First-principles data

r²SCAN predicts that FeAsP (space group Pmn2_1, orthorhombic) has a largest longitudinal e of 0.22 C/m², a largest longitudinal d of 1.0 pC/N, a largest shear d of 1.9 pC/N, a size of hydrostatic d of 0.7 pC/N, a largest longitudinal g of 3.0 mV m/N and a largest thickness coupling k2 of 0.1 %. r²SCAN+rVV10 predicts that MnInAlTe4 (space group I-4, tetragonal) (remark: without LO-TO splitting) has a highest zone-center phonon of 314 cm⁻¹.